Calculated properties

Calculations on ordered InSe0.625S0.375 (#8) with r2SCAN+rVV10 yield a conduction-band effective mass of 0.14 m_0.

With DFT (PBEsol), we obtain for Tl3Cu5O4 (Cm) (remark: doubtful: the gap is so narrow that the bands may be inverted) a conduction-band effective mass of 0.35 m_0.

Calculations on Na2S (#136) with LDA+SOC yield a conduction-band effective mass of 0.29 m_0.

Calculations on ordered Mg0.25Zn0.75O (#8) (+3% (001) biaxial strain) with DFT (PBE) yield a conduction-band effective mass of 0.20 m_0.

Calculations on TaScO4 (#7) (at p = 3 GPa) with vdW-DF-C09 yield a conduction-band effective mass of 1.44 m_0.

As measured, SiC (R3m) has an electron mass of 1 m_e (15R). Calculations on 15R-SiC (#160) with DFT (PBE) yield a conduction-band effective mass of 0.35 m_0.

With mBJ, we obtain for In3Ga2ScN6 (#12) (+2% [001] uniaxial strain) a conduction-band effective mass of 0.19 m_0.

With DFT (PBE), we obtain for MgSiO3 (R3c) (-2.4% biaxial strain in the (0001) plane) a conduction-band effective mass of 0.45 m_0.

Calculations on PtZr3S8 (#166) (-2% (11-20) biaxial strain) with DFT (PBE) (remark: doubtful) yield a conduction-band effective mass of 0.44 m_0.

With DFT (PBEsol), we obtain for ordered Mg0.8Zn0.2O (#139) a conduction-band effective mass of 0.33 m_0.

Calculations on SnSi5Ge6 (C2) (+1% uniaxial strain along [010]) with DFT (PBE) yield a conduction-band effective mass of 0.14 m_0.

With DFT (r2SCAN), we obtain for a sheet of GaTe a conduction-band effective mass of 0.27 m_0.

Calculations on Ti2ScRbO6 (#121) (at p = 2.5 GPa) with DFT (PBEsol) yield a conduction-band effective mass of 1.27 m_0.

With DFT (PBE), we obtain for ordered Ge2.5Si0.5N4 (#6) (ε = +2% along [001], all other strain components zero) a conduction-band effective mass of 0.26 m_0.

With DFT (PBEsol), we obtain for RbCsSiBrI5 (#44) (+1.6% (001) biaxial strain) (remark: doubtful: the gap is so narrow that the bands may be inverted) a conduction-band effective mass of 0.25 m_0.

With revPBE+D3(BJ)-ATM, we obtain for ScPO4 (I-4) a conduction-band effective mass of 3.09 m_0.

Calculations on a sheet of Ga5InTe6 (biaxially strained in plane by -2.4%) with DFT (PBEsol) yield a conduction-band effective mass of 0.39 m_0.

With DFT (PBE), we obtain for MgZnSe2 (P-4m2) (+1% biaxial strain in the (100) plane, other dimensions held) a conduction-band effective mass of 0.14 m_0.

Calculations on ordered In0.5Ga0.5N (#156) with revPBE+D3(BJ) (remark: doubtful: the gap is so narrow that the bands may be inverted) yield a conduction-band effective mass of 0.04 m_0.

Calculations on Hf3GeSi2N8 (Pm) with GLLB-SC yield a conduction-band effective mass of 0.41 m_0.

Calculations on Na2ReCl6 (#148) with rVV10 (remark: not the ground state; doubtful) yield a conduction-band effective mass of 2.00 m_0.

With r2SCAN+D3(BJ), we obtain for BiCuK2I6 (#225) a conduction-band effective mass of 0.21 m_0.

With GLLB-SC, we obtain for a sheet of SnS (remark: doubtful) a conduction-band effective mass of 0.17 m_0.

With DFT (PBE), we obtain for Al2YLaO6 (#121) a conduction-band effective mass of 0.66 m_0.

With DFT (r2SCAN), we obtain for ZrSnO3 (#99) a conduction-band effective mass of 0.34 m_0.

With PBE+D3, we obtain for Ge4N4OS (Cm) (-1% uniaxial strain along [010]) a conduction-band effective mass of 0.30 m_0.

Calculations on 1:2 ordered perovskite Nb2MgBa3O9 with DFT (r2SCAN) yield a conduction-band effective mass of 0.80 m_0.

Calculations on In2Au2O3S3 (C2) with DFT (r2SCAN) yield a conduction-band effective mass of 0.51 m_0.

Calculations on NaSbS2 (#166) with DFT (PBE) yield a conduction-band effective mass of 0.23 m_0.

With DFT (PBEsol), we obtain for CSn2N4 (#6) (remark: doubtful: the gap is so narrow that the bands may be inverted) a conduction-band effective mass of 0.22 m_0.

Calculations on Al2Ga4P5As (#25) (-0.5% [010] uniaxial strain) with DFT (PBEsol) yield a conduction-band effective mass of 0.36 m_0.

With DFT (r2SCAN), we obtain for SiGeO4 (P21/c) (+0.75% biaxial strain in the (001) plane) a conduction-band effective mass of 0.38 m_0.